formula & symmetry & functional & b-axis hole effective mass [m₀] & effective hole mass 6° away from the [10−1] direction [m₀] & effective hole mass 21° away from the [101] direction [m₀] \\
\hline
Tl2Fe(CO3)2 & C2/m & r2SCAN+U+rVV10 & 2.2 & 7.4 & 21 \\